First-principles data

1. amorphous SiO<sub>2</sub> with 4.1 OH/nm², band of the O-H stretch of hydrogen-bonded OH bonded to Si (the 3rd highest in wavenumber of 3 such; one mode per cell) at the reacting site before the step O-H* + HfCl4 → O-HfCl3* + HCl, lateral cell size 1.5 nm²: PBEsol (remark: not checked against measurements; one small patch, and a learned potential made the glass) I<sub>IR</sub> per cell (E ⊥ surface) 22 km/mol
2. hydroxylated β-Ga2O3(010), with 5.8 terminal OH and 5.8 bridging OH per nm², band of the torsion of OH bonded to Ga (the higher in wavenumber of 2 such; 2 modes per cell), 1.4 nm² cell: PBEsol (remark: not checked against measurements; rough, from few k-points) sum of the two in-plane components of the infrared intensity per cell 20 km/mol
3. Si(100)-(2×1), with one OH and one H on each dimer, and every OH on the same side of the row, band of the rock of CH3 bonded to C (mixed with the N-C stretch of CH2 bonded to C and N; the 2nd highest in wavenumber of 3 such; 3 modes per cell) at the reacting site after the step O-H* + Hf(NEtMe)4 → O-Hf(NEtMe)3* + HNEtMe, 1.2 nm² cell: PBEsol (remark: not checked against measurements; the product may have lower forms; rough, from few k-points) sum of the two in-plane components of the infrared intensity per cell 170 km/mol
4. (0001) surface of β-Si<sub>3</sub>N<sub>4</sub> bearing 6.0 NH<sub>2</sub> and 6.0 NH per square nanometer, band of the symmetric C-H stretch of CH3 bonded to C (mixed with the symmetric C-H stretch of CH2 bonded to two C; one mode per cell) at the reacting site after the step N-H* + Si(nPr)Cl3 → N-Si(nPr)Cl2* + HCl, lateral cell size 1.5 nm²: rev-vdW-DF2 (remark: not checked against measurements; the product may have lower forms) I<sub>IR</sub> per cell (E ⊥ surface) 2.8 km/mol
5. Ru(0001), with a full layer of H in fcc hollows, band of the up-and-down vibration of H bonded to three Ru (16 modes per cell), lateral cell size 1.0 nm²: PBEsol (remark: not checked against measurements) I<sub>IR</sub> per cell (E ⊥ surface) 1.1 km/mol
6. hydroxylated α-Al<sub>2</sub>O<sub>3</sub>(0001) surface with 15.3 bridging OH groups per nm², band of the bend of OH bonded to two Al (mixed with the Mo-O stretch of O bonded to Al and Mo; the 2nd highest in wavenumber of 5 such; one mode per cell) at the reacting site after the step O-H* + MoCl5 → O-MoCl4* + HCl, lateral cell size 1.4 nm²: rev-vdW-DF2 (remark: not checked against measurements; the product may have lower forms) I<sub>IR</sub> per cell (E ⊥ surface) 30 km/mol
7. hydroxylated monoclinic ZrO<sub>2</sub>(-111) slab carrying 4.5 bridging OH groups per square nanometer, band of the O-H stretch of OH bonded to two Zr (6 modes per cell), lateral cell size 1.3 nm²: PBEsol (remark: not checked against measurements) I<sub>IR</sub> per cell (E ⊥ surface) 33 km/mol
8. GaN(0001) with three NH<sub>2</sub> and one NH<sub>3</sub> per four surface Ga atoms (one adsorbate on each), band of the less bonded N-H stretch of hydrogen-bonded NH2 bonded to Ga (3 modes per cell), lateral cell size 1.0 nm²: rev-vdW-DF2 (remark: not checked against measurements; the slab has an unscreened polarization field) I<sub>IR</sub> per cell (E ⊥ surface) 0.0 km/mol
9. fluorinated monoclinic HfO2(-111), with 18.3 F per nm², band of the Hf-F stretch of F bonded to three Hf (mixed with the skeletal bend at Hf bonded to five F and four O; skeletal bend at Hf bonded to four F and three O; 5 modes per cell), lateral cell size 1.3 nm²: rev-vdW-DF2 (remark: not checked against measurements; less sure, as it couples to atoms that were held) I<sub>IR</sub> per cell (E ⊥ surface) 9.3 km/mol
10. hydroxylated MgO(111), with 13.1 bridging OH per nm², band of the O-H stretch of OH bonded to three Mg (6 modes per cell) at the reacting site before the step O-H* + MoO2Cl2 → O-MoO2Cl* + HCl, 0.9 nm² cell: rev-vdW-DF2 (remark: not checked against measurements) I<sub>IR</sub> per cell (E ⊥ surface) 9.2 km/mol
11. diamond(111) with each topmost C atom bonded to one H atom, band of the C-H stretch of CH bonded to three C (4 modes per cell) at the reacting site after the step C-H* + MoO2Cl2 → C-MoO2Cl* + HCl, lateral cell size 0.9 nm²: PBEsol (remark: not checked against measurements; the product may have lower forms; rough, from few k-points) sum of the two in-plane components of the infrared intensity per cell 9.2 km/mol
12. Ge(100)-(2×1), with one OH and one H on each dimer, and every OH on the same side of the row, band of the bend of OH bonded to Ge and Hf (the higher in wavenumber of 2 such; one mode per cell) at the reacting site after the step O-H* + HfCl4 → O-HfCl3* + HCl, 1.3 nm² cell: PBEsol (remark: not checked against measurements; the product may have lower forms) I<sub>IR</sub> per cell (E ⊥ surface) 83 km/mol
13. AlN(10-10) slab with a single H adsorbed on every top-layer N and a single NH<sub>2</sub> on every top-layer Al, band of the symmetric N-H stretch of weakly hydrogen-bonded NH2 bonded to Al (one mode per cell) at the reacting site after the step N-H* + Hf(NMe2)4 → N-Hf(NMe2)3* + HNMe2, lateral cell size 0.9 nm²: rev-vdW-DF2 (remark: not checked against measurements; the product may have lower forms) I<sub>IR</sub> per cell (E ⊥ surface) 4.5 km/mol
14. clean Si0.5Ge0.5(001)-2×1, band of the Si-H stretch of SiH bonded to two Ge and Si (one mode per cell) at the reacting site after the step SiH4(g) → SiH3* + H* (at the two atoms of one dimer (bare Si and bare Si)), lateral cell size 2.5 nm²: rev-vdW-DF2 (remark: not checked against measurements; the product may have lower forms) I<sub>IR</sub> per cell (E ⊥ surface) 13 km/mol
15. clean Si0.25Ge0.75(001)-2×1, band of the twist of SiH2 bonded to two Si (mixed with the wag of SiH2 bonded to two Si; rock of SiH3 bonded to Si; one mode per cell) at the reacting site after the step Si2H6(g) → Si2H5* + H* (at the two atoms of one dimer (bare Si and bare Si)), lateral cell size 2.5 nm²: rev-vdW-DF2 (remark: not checked against measurements; the product may have lower forms) I<sub>IR</sub> per cell (E ⊥ surface) 2.1 km/mol
16. otherwise H-covered 3C-SiC(001)-2×1, band of the bend of SiH bonded to two C and Si (the higher in wavenumber of 2 such; one mode per cell) at the reacting site before the step C2H2(g) → C2H2* (at the two atoms of one dimer (bare Si and bare Si)), 1.5 nm² cell: PBEsol (remark: not checked against measurements; less sure, as it couples to atoms that were held; rough, from few k-points) sum of the two in-plane components of the infrared intensity per cell 310 km/mol